Simulation summary

| Formula | Case | Functional | Remark | Core-level Rh 3d5/2 binding energy (from the Fermi level, calibrated to one measured line) [eV] | Core-level Rh 3d5/2 binding-energy shift (relative to the substrate's own line) [eV] |
|---|---|---|---|---|---|
| clean (111) surface of rhodium | surface Rh atom (bonded to 9 Rh, and to C of the adsorbate; 0.1 Å above the adsorbate-free surface's top heavy atom; one of 5 alike) beside the adsorbed product of the step W(CO)5* → W(CO)4* + CO* (earlier: W(CO)6 dissociates at its bond to CO), coverage = 1.01/nm2 | PBEsol ΔSCF on r²SCAN+rVV10 geometries | its lab check passed, but had no case like this; the product may have lower forms | 306.90 | -0.31 |